Simulation summary

When BaGeSnZn2 [Imm2] is calculated with PET-MAD-S 1.6 (machine-learned potential) (remark: without LO-TO splitting), the highest-frequency Γ mode without LO–TO splitting is 182 cm^-1.
When In5P3S3 [Pmm2] is calculated with r2SCAN, the lattice parameter a is 4.104 Å, the unit-cell edge length b is 12.27 Å, the c lattice constant is 5.845 Å, the mass per unit volume is 4.305 g cm⁻³, the average nearest-neighbor distance ⟨d_NN⟩ is 2.488 Å and the average distance d_avg from In to the 4 nearest atoms is 2.527 Å.
We ran HSE06 on PTi2 [P-62m] and found that its calculated electronic band gap is 0.00 eV.
We ran HSE06+D3(BJ) on ZrSn2S4Se2 [P3m1] (at 2 GPa) and found that its calculated electronic band gap is 1.03 eV.
When Cd3HgSeTe3 [Amm2] (in the unit cell of Pb3HgSeTe3) is calculated with HSE06, the calculated electronic band gap is 0.38 eV.
We ran PBEsol on Ba3La4O9 [R-3] and found that its calculated E_g (direct) is 2.795 eV.
We ran PET-OMat-S (machine-learned potential) on GaRhZn2 [P63/mmc] and found that its incompressibility is 110 GPa.
We ran B1WC on AgFeI4 [I-4] (remark: not the ground state) and found that its total magnetic moment per atom is 0.83 μB/atom.
When AsBr5Rb2 [I4mm] is calculated with r2SCAN, the lattice parameter a is 7.920 Å, the c lattice constant is 9.425 Å, the mass per unit volume is 3.625 g cm⁻³ and the average nearest-neighbor distance ⟨d_NN⟩ is 2.834 Å.
When Al2Pd [P-62m] is calculated with PET-OMAD-S (machine-learned potential), the G_VRH is 57.16 GPa, the aggregate Young's modulus Y (VRH) is 149.2 GPa, the E − E(Fm-3m) is -39.10 meV/atom, the Poisson's ratio (Voigt–Reuss–Hill average) is 0.305, the longitudinal sound velocity v_l (polycrystalline) is 5.845 km/s and the transverse sound velocity v_t of the polycrystalline aggregate is 3.098 km/s.
When ZrCdGa2 [P4/mmm] is calculated with LDA, the mean atomic volume is 17.2 Å^3/atom.
We ran BEEF-vdW on CoGeTi [P63/mmc] and found that its electronic density of states near the Fermi level (within about 0.2 eV) is 0.880 states/eV per atom.
When CoSbTe [P213] is calculated with HSE06, the mean atomic volume is 20.1 Å^3/atom.
We ran r2SCAN on AlGaInN3 [P3m1] (at 10 gigapascals) (remark: without LO-TO splitting) and found that its highest-frequency Γ mode without LO–TO splitting is 813 cm^-1.
We ran MS2 on TaZrN2 [P-62m] and found that its electronic density of states near the Fermi level (within about 0.4 eV) is 0.520 states/eV per atom.
When AgSe2Tl [R-3m] (biaxial ε_∥ = -1.2%, (11-20) plane) is calculated with r2SCAN, the electronic density of states near the Fermi level (within about 0.2 eV) is 0.584 states/eV per atom, the average band velocity magnitude at E_F is 4.920 10⁵ m/s, the total energy per atom referenced to zero strain is 1.816 meV/atom and the average in-plane stress (tensile positive) is -1.072 GPa.
We ran PBEsol on AgAl3As2Te2 [P-4m2] and found that its calculated E_g (direct) is 0.875 eV.
When GeHfIrLi [F-43m] is calculated with WC, the m_e* is 0.32 mₑ.
We ran PET-OMAD-S (machine-learned potential) on LaLuP2 [R-3m] and found that its mean atomic volume is 23.5 Å^3/atom.
We ran HSE06 on YCuSe2 [R-3m] and found that its lattice parameter a is 4.246 Å, its c lattice constant is 22.50 Å, its mass per unit volume is 4.401 g cm⁻³ and its average nearest-neighbor distance ⟨d_NN⟩ is 2.414 Å. In experiments on YCuSe2 (trigonal, P-3), the density is 5.57 g/cm³ (X-ray).
When C2TaVW2 [Cm] is calculated with PET-OMat-S (machine-learned potential), the formation enthalpy is -0.25 eV per atom.
When LaO3Sc [P-6m2] is calculated with r2SCAN, the lattice parameter a is 5.979 Å, the c lattice constant is 3.011 Å, the mass per unit volume is 4.131 g cm⁻³, the average nearest-neighbor distance ⟨d_NN⟩ is 2.221 Å and the average distance d_avg from Sc to the 6 nearest atoms is 2.174 Å. In experiments on LaO3Sc (perovskite, Pnma), the density is 5.786 g/cm³ (from unit-cell volume).
We ran HISS on Ge2I6Mn [C2/m] and found that its total magnetic moment per atom is 0.56 μB/atom.
When AuCa [Cmcm] is calculated with PBEsol, the mean atomic volume is 27.3 Å^3/atom.